## BN (space group F-43m), Be on B's site next to a vacancy of N, charge +1, spin 1/2, about C3v symmetry, nucleus: Be with 3 N at 1.60 Å, part of the defect, 2.85 Å from the atom with the most spin
PBEsol on HSE06 geometries results
isotropic ⁹Be hyperfine coupling a: -2.28 MHz
axial ⁹Be hyperfine coupling b (A∥ = a + 2b): -1.54 MHz
quadrupole coupling eQVzz/h of ⁹Be: 2.24 MHz
net spin on the atom (in its Voronoi cell): 0.112 electrons